DFT results

A two-dimensional structure of MgH4ZnO4 (P2/m) (2-layer-thick film) was studied in LDA, where its cleaving energy equals 1.0 J m-2.
A (010) slab of Ge2N2O (Cmc21) (slab thickness = 8.7 Å) was studied in PBE+D3, where its EA equals 4.7 eV.